First-principles data

crystal	symmetry	case	functional	remark	result
monoclinic HfO2	P2_1/c, monoclinic	interstitial Mo, net spin moment: 1 μB for charge -1, 0 μB for charge -2	HSE	the carrier changes its orbital on the way; such barriers missed their lab check, and real ones can be far lower	ΔEb for electron capture, q = -1 (classical, from potential energy curves along the configuration coordinate) 0.09 eV; electron capture barrier from Marcus theory (initial charge state -1) 0.06 eV
β-Si3N4	-	Ge atom occupying a N lattice site, N site with 3 Si ligands, mean bond length 1.74 Å, net spin moment 1 μB when the charge is -2 and 0 μB when it is -3	r²SCAN	it has rearranged away from the named sites; one charge is never the lowest (negative U); from an extrapolated curve; such barriers missed their lab check, and real ones can be far lower	ΔEb for hole capture, q = -3 (classical, from potential energy curves along the configuration coordinate) 1.54 eV